DFT results

Formula & Symmetry & Case & Theory & Remark & Electron effective mass [electron masses] \\
\hline
C2HgN2 & No. 122 & - & rev-vdW-DF2 & doubtful: it relaxed to a cell whose proportions differ from the given one's by over 8% & 1.06 \\
ordered Ga0.2Al0.8P0.8As0.2 & No. 160 & sheared by +3.6% between the [0001] and [11-20] axes & TM & doubtful: the cell isn't fully relaxed & 0.34 \\
NaSrHgBi & No. 216 & under biaxial strain of -1.5% in the (001) plane & DFT-PBEsol & doubtful: the gap is so narrow that the bands may be inverted & 0.18 \\
Mg3TeSe2 & No. 71 & under biaxial strain of +1% in the (010) plane & DFT (r2SCAN) & - & 0.27 \\
ordered Ga0.8Al0.2P & No. 160 & +2.4% (0001) biaxial strain, out-of-plane dimension fixed & DFT-PBEsol & - & 0.19 \\
In3GaSe4 & P3m1 & - & GLLB-SC & - & 0.12 \\
BaMgAsO4F & C2/c & - & DFT (r2SCAN) & - & 0.47 \\
Ba3HfGeO7 & No. 107 & - & DFT (r2SCAN) & - & 0.62 \\
Sn2GeS6 & No. 148 & - & rev-vdW-DF2 & - & 0.39 \\
Ruddlesden-Popper Sr2SnO4 & No. 139 & - & vdW-DF-cx & - & 0.35 \\
ordered Zn0.5Hg0.5Se & No. 115 & - & PBEsol+D3(BJ) & doubtful: the gap is so narrow that the bands may be inverted & 0.02 \\
K2Li2HfS4 & No. 12 & sheared by +1.12% between the [010] and [001] axes & hybrid DFT (HSE06) & doubtful & 0.53 \\